DFT results

LDA on r2SCAN geometries run on Y in P63/mmc, 1/3[-1-123](11-22) slip (remark: not checked against measurements) finished: γus (normal and lateral relaxation) = 534 mJ/m²
LDA run on Mg and Si co-doped wurtzite AlN (16.7% and 16.7% of cation sites, respectively), (0001) film at 0% biaxial strain, one quasi-random Al32Mg8Si8N48 cell (remark: not checked against measurements) finished: cell length a = 3.100 Å, unit-cell dimension along the c axis = 4.954 Å
r2SCAN run on Mg and Ti co-doped wurtzite GaN (8.33% and 8.33% of cation sites, respectively), stress-free, one quasi-random Ga40Mg4Ti4N48 cell, single domain (remark: the same calculation in r2SCAN+rVV10 missed its lab check) finished: piezoelectric tensor component d33 = 3.7 pm/V, piezoelectric tensor component d31 = -1.7 pm/V, piezoelectric tensor component d15 = -2.7 pm/V, effective thin-film piezoelectric constant d33,f, clamped in plane, along c = 2.71 pm/V
rev-vdW-DF2 run on α-cristobalite SiO2(101) with 4.9 single silanols per nm², band of the bend of CH bonded to two C and Hf (the 4th highest in wavenumber of 5 such; 6 modes per cell) at the reacting site after the step O-H* + Hf(MeCp)2Me(OMe) → O-Hf(MeCp)2(OMe)* + CH4, 1.6 nm² cell (remark: such values missed their lab check in r2SCAN+rVV10; the product may have lower forms) finished: intensity-weighted ⟨ν̃_harm⟩ = 825 cm^-1
transition-state theory on optB88-vdW//r2SCAN+rVV10 run on a-HfO2 with an OH site density of 6.7 sites/nm², reaction OH* + MeSH → SMe* + H2O (MeSH = methanethiol), 1.19 nm² cell, gas at 10 Pa (remark: r2SCAN+rVV10 missed its lab check on sticking probabilities; an unconfirmed saddle; one patch of a glass that a learned potential made; the saddle may be that of another motion; with estimated vibrations) finished: activation energy for reaction out of the adsorbed state from the Arrhenius equation at 250 °C = 0.48 eV, log k (base 10, k in s⁻¹) for the surface reaction from the adsorbed state at 250 °C = 8.8, log10 of the reaction probability at 250 °C = -2.4
r2SCAN+rVV10 run on BPSG dielectric containing three boron and two phosphorus atoms per 14 silicon atoms (represented by Si28B6P4O75), reaction P-O + H2O → P-OH + H-O of one molecule with one P-O bond, at one 1.56 Å bond picked as typical, with the attacked P bonded to 4 O, and the leaving O to 1 P and 1 Si at an angle of 147° to the bond (remark: the glass is a bond-switching model) finished: zero-point vibrational energy correction to the reaction energy (isolated molecule and bare glass as reactants) = 0.11 eV
HSE06 on r2SCAN geometries run on low-density non-crystalline InGaZnO4 (mass density 5.24 g/cm³), Zn atom (bonded to 4 O and 1 H; to 4 O without the defect; 1.77 Å from the defect) at interstitial H (charge -1; as H on metal; nearest metals Ga at 1.6 Å, Zn at 1.8 Å, Ga at 3.0 Å, Zn at 3.2 Å and Ga at 3.3 Å) (remark: such values missed their lab check; a learned potential made the glass; usually not the lowest form at this charge) finished: electric quadrupole interaction constant C_Q(⁶⁷Zn) = 28.7 MHz
ωB97M-V/SMD//B3LYP-D4 run on aqueous-phase reaction of F⁻ with Si(OH)3-SiH3 (Si cluster model) that breaks the Si-Si bond, 2 further explicit waters, etchant at 1 mol/L, associative path (remark: this method missed its lab check) finished: Gibbs energy change ΔG for forming the prereaction complex from the separated reactants at 25 °C = 0.0 kJ/mol, activation free energy from the separated reactants to the first transition state (Si–F bond formation) at 25 °C = 24.4 kJ/mol, Gibbs energy change from the separated reactants to the first intermediate (adduct) at 25 °C = 9.9 kJ/mol, Gibbs free energy of TS2 (Si–Si bond cleavage) relative to the separated reactants at 25 °C = 35.0 kJ/mol, free energy of intermediate 2, with the bond cleaved and a new group on the centre, relative to the isolated reactants at 25 °C = 4.7 kJ/mol, free energy of the H-transfer transition state TS3 relative to the isolated reactants at 25 °C = 7.3 kJ/mol
RPBE run on asymmetric (1 0 0)/(0 1 0) interface between MnP-type NiSi grains misoriented by 90° (remark: not checked against measurements) finished: GBE = 0.95 J/m2
RPBE ΔSCF on r2SCAN+rVV10 geometries run on bare Al(111), surface Al atom (bonded to 10 Al, and to Mo of the adsorbate; 2.2 Å below the adsorbate-free surface's top heavy atom) beside the adsorbed product of the step MoO2Cl* → MoO2* + Cl* (earlier: MoO2Cl2 dissociates at its bond to Cl), coverage 0.91 per nm² (remark: its lab check passed, but had no case like this; the product may have lower forms) finished: binding energy Eb of the aluminum 2p3/2 level with respect to the Fermi energy after calibration to one experimental line = 72.55 eV, Al 2p3/2 core-level shift with respect to the substrate line = -0.09 eV
scalar-relativistic ωB97M-V run on an isolated pair of neutral Ti atoms, lowest electronic state found, relative to the separate atoms (remark: not checked against measurements) finished: interaction energy at a separation of 1.1 Å = 39.50 eV, interaction energy at a separation of 1.2 Å = 23.52 eV, interaction energy at a separation of 1.3 Å = 13.34 eV, interaction energy at a separation of 1.4 Å = 7.070 eV, interaction energy at a separation of 1.5 Å = 3.443 eV, interaction energy at a separation of 1.6 Å = 1.394 eV
scalar-relativistic r2SCAN run on isolated neutral Kr–Te diatomic system, lowest electronic state found, the interaction energy over the bare nuclei's repulsion (remark: not checked against measurements) finished: screening function at r = 1.3 Å = 0.00364, screening function at r = 1.4 Å = 0.00271, screening function at r = 1.5 Å = 0.00200, screening function at r = 1.6 Å = 0.00146, screening function at r = 1.8 Å = 0.000771, screening function at r = 2 Å = 0.000405